PBE gives tetragonal PbZn2PSb [P4mm, No. 99] (in the unit cell of PbZn2PAs) a mean distance to the nearest neighbour of 2.684 Å and a mean distance from the Sb site to its 4 nearest neighbours of 2.627 Å. r2SCAN gives tetragonal SnZnSSe [P4/mmm, No. 123] (in the unit cell of PbZnSSe) a mean distance to the nearest neighbour of 2.820 Å and a mean distance from the Sn site to its 6 nearest neighbours of 2.848 Å. r2SCAN predicts that monoclinic intermetallic TiMo7 [C2/m, No. 12] (-3% strain along [001], no Poisson relaxation) has a mean distance to the nearest neighbour of 2.634 Å, a shortest distance from Mo to its first shell of neighbours of 2.626 Å and a longest distance from Mo to its first shell of neighbours of 2.741 Å. r2SCAN predicts that tetragonal cerium cadmium copper oxide CeCdCuO4 [I4mm, No. 107] (+1.5% strain along [110], no Poisson relaxation) has a mean distance to the nearest neighbour of 2.131 Å, a shortest distance from Cu to its first shell of neighbours of 1.956 Å and a longest distance from Cu to its first shell of neighbours of 1.956 Å. PBEsol predicts that hexagonal tungsten carbide WC [P6_3mc, No. 186] (in the unit cell of WN) has a mean distance to the nearest neighbour of 1.995 Å and a mean distance from the C site to its 4 nearest neighbours of 2.043 Å. PBE predicts that a two-dimensional crystal of manganese bromide MnBr2 (+0.5% in-plane biaxial strain) has a mean distance to the nearest neighbour of 2.709 Å, a height between the outermost atoms of 3.001 Å, a shortest distance from Br to its first shell of neighbours of 2.709 Å and a longest distance from Br to its first shell of neighbours of 2.709 Å. PBEsol predicts that monoclinic ordered Sc0.6In0.4N [C2/m, No. 12] (+1% strain along [001], no Poisson relaxation) has a mean distance to the nearest neighbour of 2.241 Å, a shortest distance from Sc to its first shell of neighbours of 2.208 Å and a longest distance from Sc to its first shell of neighbours of 2.303 Å. PBE gives orthorhombic MnCoSi [Pnma] (+4.5% shear strain between [010] and [100]) a mean distance to the nearest neighbour of 2.321 Å, a shortest distance from Mn to its first shell of neighbours of 2.462 Å and a longest distance from Mn to its first shell of neighbours of 2.776 Å. PBEsol gives alpha-TeO2 (ε_[110] = -1.2%, uniaxial) (remark: doubtful) a mean distance to the nearest neighbour of 1.920 Å and a shortest distance from O to its first shell of neighbours of 1.920 Å. PBE gives tetragonal intermetallic YAg2 [I4/mmm, No. 139] (+1.5% [110]/[001] shear strain) a mean distance to the nearest neighbour of 3.024 Å, a shortest distance from Y to its first shell of neighbours of 3.059 Å and a longest distance from Y to its first shell of neighbours of 3.096 Å. r2SCAN gives rhombohedral intermetallic Nb3Ta3PtAl [R3, No. 146] (in the unit cell of Nb3Mo3PtAl) a mean distance to the nearest neighbour of 2.600 Å and a mean distance from the Ta site to its 14 nearest neighbours of 2.945 Å. PBEsol predicts that a sheet of Ga2SeS (+3% biaxial strain in its plane) has a mean distance to the nearest neighbour of 2.432 Å, a height between the outermost atoms of 4.621 Å, a shortest distance from Ga to its first shell of neighbours of 2.402 Å and a longest distance from Ga to its first shell of neighbours of 2.476 Å.